Simulation summary

1. amorphous Ga-Zn mixed oxide with a molar Ga-to-Zn ratio of 2:1, O atom (bonded to 2 Ga and 1 Zn at 1.83 to 1.94 Å) (the higher in coupling of 2 such), melt-quench model no. 3, without defects: LAK on r²SCAN geometries (remark: such values missed their lab check; a learned potential made the glass) NQCC C_Q for ¹⁷O 5.68 MHz
2. interstitial oxygen near the interface between amorphous Al2O3 and the underlying amorphous SiO2, a-Al2O3, 3.4 Å from interface 1, bonding 1 O + 1 Si (charge +1) / 2 Si (charge -2): DFT-r2SCAN (remark: one site in one model; one charge is only metastable; the defect moves or rebonds away from this site; its depth differs with its charge; the same calculation in HSE06 missed its lab check) ε(+1/0) − E_VBM, a-Al2O3 -0.04 eV
3. amorphous In-Ga-Zn oxide (In:Ga:Zn = 2:3:1), In atom (bonded to 5 O; to 6 O without the defect; 3.30 Å from the defect) at interstitial H (charge -1; as H on metal; nearest metals In at 1.9 Å, In at 2.0 Å, Ga at 2.7 Å, In at 3.1 Å and Zn at 3.2 Å): DFT-r2SCAN (remark: not checked against measurements; a learned potential made the glass; usually not the lowest form at this charge; includes a lasting rearrangement of the glass; without the cell's charged background, about 0.2 eV higher per unit of positive charge; with the core hole its sign may differ) In 1s binding energy shift in the initial-state approximation, relative to the In mean in the pristine film 0.00 eV, initial-state ΔBE(In 1s) vs. the same atom without the defect -0.23 eV
4. bilayer GaSe with parallel layers in the AbbA AbbA stacking, under -2% biaxial strain, stacking listed bottom to top, anions in uppercase: rev-vdW-DF2 (remark: not checked against measurements; sensitive to the choice of valence shells) total energy relative to the AbbA BccB-stacked bilayer 61.34 meV per unit cell, d_int (distance between the layers' facing atomic planes) 3.856 Å
5. amorphous In-Ga-Zn oxide (In:Ga:Zn = 2:1:3), O atom (bonded to 1 In, 1 Ga and 2 Zn; 2.79 Å from the defect) at an O vacancy holding one H (charge +1; as H on metal; the missing O was bonded to 1 In, 1 Ga and 1 Zn; nearest metals Zn at 1.9 Å, In at 2.2 Å, In at 3.0 Å, Zn at 3.1 Å and Zn at 3.1 Å): HSE06 on r²SCAN geometries (remark: such values missed their lab check; a learned potential made the glass; includes a lasting rearrangement of the glass) NQCC C_Q for ¹⁷O 1.06 MHz
6. gaseous As(OH)2, name: dihydroxoarsenic: G0W0@ωB97X-D3(BJ)//ωB97X-D3(BJ) (remark: not checked against measurements) electron binding energy of occupied level 7, numbered downward from the highest with degenerate levels taken together 13.8 eV, electron binding energy of occupied level 8, numbered downward from the highest with degenerate levels taken together 15.1 eV, electron binding energy of occupied level 9, numbered downward from the highest with degenerate levels taken together 15.5 eV, electron binding energy of occupied level 10, numbered downward from the highest with degenerate levels taken together 17.6 eV, electron binding energy of occupied level 11, numbered downward from the highest with degenerate levels taken together 19.9 eV, electron binding energy of occupied level 12, numbered downward from the highest with degenerate levels taken together 20.5 eV
7. clean α-Al2O3(0001), surface O atom (bonded to 3 Al, and to Nb of the adsorbate; level with the adsorbate-free surface's top heavy atom; one of 3 alike) beside intact adsorbed NbCl5, adsorbed at an areal density of 0.73/nm²: HSE06 ΔSCF on r²SCAN+rVV10 geometries (remark: its lab check passed, but had no case like this; at best metastable, as a reacted form is lower) O 1s core-level binding energy (CLBE, from the surface's pre-adsorption vacuum level, aligned to one measured peak) 536.25 eV, binding energy offset of the oxygen 1s photoemission peak from the substrate's own peak 1.02 eV
8. reaction Hf(CH3)(NH3)Cp2* → Hf(CH3)(NH2)Cp2* + H* on Hf/N-terminated HfN(100): harmonic transition-state theory on RPBE//rev-vdW-DF2 log₁₀ of the forward rate constant kf (s⁻¹) at 200 °C 13.0, log₁₀ of the forward rate constant kf (s⁻¹) at 300 °C 13.1, log₁₀ of the forward rate constant kf (s⁻¹) at 400 °C 13.1, base-10 logarithm of the per-site reverse rate constant in s⁻¹ at 300 °C and unit coverages 0.4
9. an In vacancy near the interface of Al2O3 on cation-terminated In0.5Ga0.5As(001), 9.3 Å into the In0.5Ga0.5As from interface 2, the lower cation-terminated (001) face of In0.5Ga0.5As against Al2O3, at a site bonded to 4 As: DFT-r2SCAN (remark: one site in one model; the defect moves or rebonds away from this site; the same calculation in HSE06 missed its lab check) Et − Ev (+1/-2), In0.5Ga0.5As 0.17 eV
10. bixbyite In2O3 in Ia-3, Be on In's site, charge 0, spin 1/2, on the In site with 6 O at a mean 2.19 Å, about C1 symmetry, nucleus: In with 6 O at 2.18 to 2.20 Å, 3.7 Å from the atom with the most spin: DD-PBE0 on HSE06 geometries (remark: a lower, rearranged state exists; the isotropic part lacks core polarization) A_iso(¹¹⁵In) -13.4 MHz, anisotropic ¹¹⁵In hyperfine interaction constant b (A∥ = a + 2b) -0.40 MHz
11. amorphous In-Ga-Zn oxide (In:Ga:Zn = 3:2:1), O atom (bonded to 1 In, 1 Ga and 1 Zn; 2.96 Å from the defect) at an O vacancy (charge +2; the missing O was bonded to 1 In, 1 Ga and 1 Zn; nearest metals Ga at 2.2 Å, In at 2.5 Å, Zn at 2.6 Å, In at 3.1 Å and Ga at 3.5 Å): DFT-r2SCAN (remark: such values missed their lab check; a learned potential made the glass) NQCC C_Q for ¹⁷O 4.52 MHz, asymmetry parameter η of the electric field gradient tensor 0.89
12. Be/Sb co-substituted anatase TiO2 with 1 Be and 2 Sb on the Ti sublattice per 16 f.u., relaxed to zero stress, lowest-energy configuration sampled, SG P1, axes as in ideal anatase, a ≤ b: r²SCAN+rVV10 (remark: this method missed its lab check; the cell is polar, so this may be a frozen ferroelectric's response) soft-mode frequency ωs in the a direction 260 cm^-1, soft-mode frequency along the b axis 266 cm^-1, soft-mode frequency (E ∥ c) 327 cm^-1, relative contribution of the soft mode to the lattice dielectric constant along a 0.27, Δε_soft/ε_ion along b 0.41, soft-mode fraction of the ionic dielectric tensor component ε_ion,cc 0.14
13. reconstructed clean monoclinic HfO2(001) after O → 2 Cl replacement at a density of 2.8 per nm², recoil ejection of HfCl from the surface, 12.06 eV kick of the HfCl group as a whole away from the surface along its normal, attached through 3 Hf-O and 1 Hf-Cl bonds, Hf 2.27 Å below the topmost atom, 1.06 nm² cell at 0 K, one trajectory, fragment = kicked atoms with any co-departing ligands, minus dropped ones: r²SCAN molecular dynamics (remark: may be off, as the trajectory didn't conserve energy well) normal-component kinetic energy of the leaving fragment at 16.26 fs 10.40 eV, normal-component kinetic energy of the leaving fragment at 33.76 fs 7.16 eV, normal-component kinetic energy of the leaving fragment at 57.76 fs 3.73 eV, normal-component kinetic energy of the leaving fragment at 88.69 fs 1.62 eV, normal-component kinetic energy of the leaving fragment at 136.01 fs 1.62 eV, normal-component kinetic energy of the leaving fragment at 178.01 fs 1.08 eV
14. CH3CH(CH3)NC(CH3)NC(CH3)CH3 adsorbed on Al-terminated NiAl(100): detailed balance with unit sticking on r²SCAN+rVV10//rev-vdW-DF2 (remark: the same calculation in rev-vdW-DF2 missed its lab check on binding energies) log10(kd/s⁻¹) for desorption at 200 °C -19.4, log10(kd/s⁻¹) for desorption at 300 °C -12.5, log10(kd/s⁻¹) for desorption at 400 °C -7.7
15. reaction Ir(C2H4)2(acac)* → Ir(C2H4)(acac)* + C2H4* on Ir(211) precovered with 4.4 Al per nm², 1.82 nm² cell, acac: acetylacetonate: rev-vdW-DF2 (remark: DFT didn't follow the whole path) zero-point vibrational energy correction to the forward reaction barrier -0.06 eV
16. transition state 3 for the F⁻-mediated scission of the Si–N bond in SiF3–N(CH3)2 (model cluster for SiCN) in water, 3 further explicit waters, etchant at 1 mol/L, associative path; at this point: 3 H transfers: B3LYP-D4/C-PCM Si–N distance to the leaving group 1.875 Å, imaginary frequency (absolute value) 899 cm^-1
17. Ge(100)(2×1) with two H atoms per dimer (one on each Ge), etch step (*Ge)Ge(OH)3 + H2O(g) + NH3(g) → *GeH + Ge(OH)4(g) + NH3(g) (H2O breaking the last Ge-Ge back bond, with NH3 as the proton's relay; once the site has reacted with 2 H2O), 1.28 nm² surface cell: transition-state theory on rev-vdW-DF2//r²SCAN+rVV10 (remark: r2SCAN+rVV10 missed its lab check on barriers; the products lie above the transition state) log base 10 of the per-second reaction rate constant of the adsorbed species at 25 °C -1.0, log base 10 of the per-second reaction rate constant of the adsorbed species at 250 °C 5.4, log base 10 of the per-second reaction rate constant of the adsorbed species at 600 °C 8.9
18. Pd2Si in P-62m, Zn on Pd's site, the lowest of the inequivalent sites, rich limits set by the pure elements or spontaneous vacancies, ignoring other compounds: DFT-r2SCAN (remark: not checked against measurements) Zn impurity formation energy in the Pd-rich limit, referenced to bulk Zn 0.80 eV, Zn impurity formation energy in the Si-rich limit, referenced to bulk Zn -0.24 eV
19. N-decorated As vacancy near the Al2O3 interface on the As-terminated GaAs(001) surface, d = 0.7 Å into GaAs, interface 1: upper As-term. GaAs(001)/Al2O3: DFT-HSE06 (remark: one site in one model; one charge is only metastable; this method missed its lab check) Et − Ev (+1/0), GaAs -0.11 eV
20. reactant complex of the gas-phase abstraction Ti(N(CH3)2)2Cl2 + SiH3 → Ti(N(CH3)2)2Cl + SiH3Cl, multiplicity = 2: PW6B95-D3(BJ)//ωB97X-D3(BJ) (remark: not checked against measurements) relative enthalpy at 298 K (vs. separated reactants) -23.9 kJ mol⁻¹
21. MFM capacitor of tetragonal (P4mm) PbZr0.5Ti0.5O3 (001) with its Co-terminated CoAl(001) top and bottom electrodes shorted, 17 cation planes thick, ending in PbO, ordered alloy, CsCl-type CoAl strained to fit the film, abrupt single-domain model: HSE06 band edges on the r²SCAN+rVV10 line-up (remark: this method missed its lab check; sensitive to spin) EC − EF at the interface that the polarisation points away from 1.48 eV, electron barrier height for polarization directed toward the interface 0.77 eV, p-type SBH (polarization away from the interface) 2.05 eV, φBp at the interface where P points from the film into the electrode 2.77 eV
22. MoS2, recoiling Mo atom, 2H polytype, bonded to 6 S, 150-atom cell at 0 K, at r2SCAN+rVV10's lattice, kicked along [0.69 0.31 -1 -0.51], 31° from pointing at a bonded neighbour, on a line that passes 1.2 Å from the S atom 2.1 Å ahead, one trajectory after a recoil of 22.6 eV: DFT-r2SCAN (remark: not checked against measurements) trajectory's peak potential energy above that of the defect-free crystal 17.63 eV
23. an N vacancy near the interface of Al2SiO5 on GaN(0001), 1.5 Å into the GaN from interface 1, the Ga face, (0001), of GaN against Al2SiO5: HISS (remark: one site in one model; one charge is only metastable; the same calculation in HSE06 missed its lab check) Et − Ev (-1/-2), GaN 5.05 eV, Et − Ev (-2/-3), GaN 4.82 eV
24. near-interface Ga dangling bond with three N back-bonds at SiO2 on both polar faces of Al0.25Ga0.75N, 0.6 Å into the Al0.25Ga0.75N from interface 1, the metal face, (0001), of Al0.25Ga0.75N against SiO2, total charge 0, reaction: among the atoms of Ga-Cl + H2O, a step that breaks Al-Cl and forms Al-O: DFT-HSE06 (remark: one path at one site in one model; a more direct path may be much lower; not checked against measurements) ETS − [E(neutral passivated site) + E(H2O, gas)] 0.53 eV